Simulation summary

compound, symmetry, case, functional, E_vac − E_F [eV]
rock-salt YBi, Fm-3m, "(001) surface, 12.7 Å film", RPBE, 3.86